| crystal | symmetry | case | theory | calculated HOMO-LUMO gap [eV] |
|---|---|---|---|---|
| LaAg3Sb2 (lanthanum silver antimonide) | P-3m1 | - | HISS | 0.195 |
| Mg3 S4 Te2 Zn3 | P3m1 | neutral Mg monovacancy (V_Mg) (site 3 of 3), calculated in a cell of 36 atoms | r²SCAN+rVV10 | 0.000 |